Crystal, Symmetry, Case, Functional, Remark, Result
"Ru(0001), with a full layer of H in fcc hollows", -, "C atom (in C9H24NO3Si, which has no bond to the surface; bonded to 2 H, C and Si) of reacted (3-aminopropyl)triethoxysilane (turned into C9H24NO3Si (with H from the slab, with no bond to the surface)), coverage 0.63 per nm²", PBEsol ΔSCF on r²SCAN+rVV10 geometries, not checked against measurements; other products may be lower; the hole is probably overscreened in this small cell, "core-level C 1s binding-energy shift (relative to C bonded to 2 H, C and Si in gaseous APTES, after adding the adsorbate-free surface's work function) 0.48 eV"
"substrate-free TiO2 film (tetragonal rutile, P42/mnm) with (110) orientation and 4 layers of cations", -, "2×1 lateral supercell (A = 38 Å²), top and bottom surfaces each carrying 2 HCl", r²SCAN+rVV10, not checked against measurements; sensitive to the arrangement of H, "unsigned vacuum potential jump ΔV_vac between opposite faces 0.02 eV; change in ionization potential relative to the bare film (from the bulk VBM, averaged over both surfaces) 0.00 eV"
polar Pca2₁ phase of ZrO2 with 12.5 cat.% Y and 6.25 cat.% W, -, "zero stress, one Zr26Y4W2O64 special quasirandom structure (SQS)", r²SCAN+rVV10, -, average QTAIM atomic charge of Y 2.25 e; average QTAIM atomic charge of Zr 2.69 e; average QTAIM atomic charge of W 3.12 e; average QTAIM atomic charge of O -1.33 e
otherwise clean GaN(10-10), -, "band of the bend of NH bonded to three Ga (2 modes per cell) at the reacting site before the step H* + H* → H2(g) (at two bonded surface atoms (Ga-H and N-H)), computational cell 1.3 nm² in area", r²SCAN+rVV10, not checked against measurements, IR intensity per cell from the dynamic dipole normal to the surface 6.2 km/mol
Al7BN8, "Cm, monoclinic", "Mg interstitial, chemically ordered alloy", DD-RSH-CAM, the guest may have taken a host atom's site; this charge state isn't settled, nearest-neighbor Mg-N distance (charge state -1) 2.07 Å; nearest-neighbor Mg-N distance (charge state -2) 2.06 Å
"Na–Ag pair (neutral atoms, isolated)", -, "lowest electronic state found, positive when Ag carries the partial positive charge", scalar-relativistic r²SCAN, -, electric dipole moment at an internuclear distance of 1.8 Å -3.89 D; electric dipole moment at an internuclear distance of 2 Å -4.23 D; electric dipole moment at an internuclear distance of 2.2 Å -4.59 D
the aqueous equilibrium [Hf(OH)4(H2O)2] + C2H5NO2 ⇌ [Hf(C2H4NO2)(OH)3(H2O)2] + H2O, -, "ligand, in any protonation state: acetohydroxamate", ωB97M-V/C-PCM//B3LYP-D4 with no outer waters, "not checked against measurements, and ωB97M-V/SMD's mean absolute error on binding constants is 8.1 log units", decadic logarithm of Keq at 25 °C 6.0
Cr substitutional at the S site of freestanding single-layer 2H-MoS2, -, -, HSE06 hybrid DFT, "may be a broken-symmetry spin state; such sites, shapes and spins missed their lab check", "μ_spin, net, at charge 0 4 Bohr magnetons; μ_spin, net, at charge -1 3 Bohr magnetons"
amorphous In-Ga-Zn oxide (In:Ga:Zn = 2:1:2), -, "O atom (bonded to 1 In, 1 Ga and 1 Zn; 3.19 Å from the defect) at an O vacancy (charge +2; the missing O was bonded to 1 In, 1 Ga and 1 Zn; nearest metals Zn at 2.3 Å, Ga at 2.7 Å, In at 3.0 Å, In at 3.1 Å and Ga at 3.4 Å)", r2SCAN meta-GGA, "not checked against measurements; a learned potential made the glass; without the cell's charged background, about 0.2 eV higher per unit of positive charge; with the core hole its sign may differ", initial-state O 1s core-level shift (CLS) from the mean O binding energy in the defect-free film -0.18 eV; initial-state ΔBE(O 1s) vs. the same atom without the defect 0.10 eV
CH3C(CH3)N + O → CH3C(CH2)N + OH reaction with all species adsorbed on Ni(111), -, -, harmonic transition-state theory on RPBE//rev-vdW-DF2, -, "log10(kf/s⁻¹) at 200 °C, per site at unit coverages 2.9; log10(kf/s⁻¹) at 300 °C, per site at unit coverages 4.6; log10(kf/s⁻¹) at 400 °C, per site at unit coverages 5.8; lg(k_rev/s⁻¹) at 300 °C, site-normalised, unit coverages 9.8"
SiMe3F adsorbed on bare α-Al2O3(0001), -, "non-dissociative adsorption, θ = 0.73 nm⁻²", ωB97M-V//r²SCAN+rVV10, "not checked against measurements; at best metastable, as a reacted form is lower in r2SCAN+rVV10", Ead (negative values indicate attraction to the surface) -1.42 eV
clean (-111) surface of monoclinic HfO2, -, "one impact of a neutral 25 eV He atom, incident along the normal, aimed at a point 0.1 Å from the highest Hf atom, on a line that passes 1.69 Å from O at the top and 0.10 Å from Hf 0.9 Å below the top, slab at 0 K, depths below the host's highest atom, negative above it", r²SCAN molecular dynamics, "one trajectory, not a mean", projectile–nearest-atom separation at 0.4 fs 3.20 Å; projectile–nearest-atom separation at 2.2 fs 2.67 Å; projectile–nearest-atom separation at 4.1 fs 2.21 Å; projectile–nearest-atom separation at 6 fs 1.67 Å; projectile–nearest-atom separation at 8.9 fs 1.01 Å; projectile–nearest-atom separation at 11.4 fs 1.59 Å